At the r2SCAN level, an O atom (bonded to 1 Ga and 2 Zn; 3.71 Å from the defect) at interstitial H (charge -1; as a hydroxyl; nearest metals Ga at 2.5 Å, Zn at 2.6 Å, Ga at 2.7 Å, Zn at 2.7 Å and Zn at 2.7 Å) in amorphous Ga-Zn-O with Ga:Zn = 1:2 (remark: such values missed their lab check; a learned potential made the glass; metals trap two of the electrons, and in HSE06 such forms are almost never as stable as charge +1) shows a C_Q(¹⁷O) of -5.52 MHz and an electric-field-gradient (EFG) asymmetry η of 0.77. According to LAK on r2SCAN geometries, an O atom (bonded to 2 In and 2 Zn; 3.37 Å from the defect) at an O vacancy holding two H (charge +2; as one H on metal and a hydroxyl; the missing O was bonded to 4 Zn; nearest metals Zn at 1.9 Å, Zn at 2.0 Å, Zn at 2.2 Å, Zn at 2.4 Å and Zn at 2.7 Å) in amorphous In-Zn-O with In:Zn = 1:5 (remark: such values missed their lab check; a learned potential made the glass) has a C_Q(¹⁷O) of -2.21 MHz. According to HSE06 on r2SCAN geometries, an O atom (of a hydroxyl; neighbours In at 2.11 Å (which has 6 O), Zn at 2.13 Å (5 O); H at 1.008 Å; 1.01 Å from the defect) at interstitial H (charge +1; as a hydroxyl; nearest metals In at 2.5 Å, In at 2.6 Å, Zn at 2.6 Å, In at 2.7 Å and Zn at 2.7 Å) in amorphous indium gallium zinc oxide with an atomic ratio of In:Ga:Zn = 5:1:3 (remark: such values missed their lab check; a learned potential made the glass) has a C_Q(¹⁷O) of -4.39 MHz and an electric-field-gradient (EFG) asymmetry η of 0.69. According to LAK on r2SCAN geometries, an O atom (bonded to 3 Ga; 3.43 Å from the defect) at an O vacancy (charge 0; the missing O was bonded to 2 Ga and 1 Zn; nearest metals Ga at 1.4 Å, Zn at 1.7 Å, Ga at 1.8 Å, Zn at 3.3 Å and Ga at 3.5 Å) in amorphous Ga-Zn-O with Ga:Zn = 2:1 (remark: such values missed their lab check; a learned potential made the glass) has a C_Q(¹⁷O) of 5.44 MHz. At the r2SCAN level, an O atom (bonded to 4 In; to 4 In and 1 Ga without the defect; 2.70 Å from the defect) at an O vacancy holding one H (charge +1; as H on metal; the missing O was bonded to 1 In and 2 Ga; nearest metals Ga at 1.9 Å, Ga at 2.5 Å, In at 2.6 Å, In at 2.9 Å and Ga at 3.6 Å) in amorphous In-Ga-O with In:Ga = 2:1 (remark: such values missed their lab check; a learned potential made the glass) shows a C_Q(¹⁷O) of 2.23 MHz and an electric-field-gradient (EFG) asymmetry η of 0.44. According to LAK on r2SCAN geometries, an O atom (bonded to 3 In and 1 Zn; 3.68 Å from the defect) at interstitial H (charge -1; as a hydroxyl; nearest metals Zn at 2.5 Å, Zn at 2.6 Å, Zn at 2.6 Å, In at 2.7 Å and In at 2.8 Å) in amorphous In-Zn-O with In:Zn = 2:1 (remark: such values missed their lab check; a learned potential made the glass; it may ionize in a larger cell; metals trap two of the electrons, and in HSE06 such forms are almost never as stable as charge +1) has a C_Q(¹⁷O) of -1.87 MHz. At the r2SCAN level, an O atom (bonded to 3 Ga; 3.76 Å from the defect) at interstitial H (charge +1; as a hydroxyl; nearest metals Ga at 2.5 Å, Ga at 2.6 Å, Ga at 3.1 Å, Ga at 3.4 Å and Ga at 3.5 Å) in amorphous Ga-Zn-O with Ga:Zn = 5:1 (remark: such values missed their lab check; a learned potential made the glass) shows a C_Q(¹⁷O) of 5.61 MHz and an electric-field-gradient (EFG) asymmetry η of 0.83. At the r2SCAN level, an O atom (bonded to 2 In and 1 Ga; 3.42 Å from the defect) at interstitial H (charge +1; as a hydroxyl; nearest metals In at 2.5 Å, In at 2.7 Å, In at 2.9 Å, In at 3.0 Å and In at 3.1 Å) in amorphous In-Ga-O with In:Ga = 3:1 (remark: such values missed their lab check; a learned potential made the glass) shows a C_Q(¹⁷O) of 4.40 MHz and an electric-field-gradient (EFG) asymmetry η of 0.36.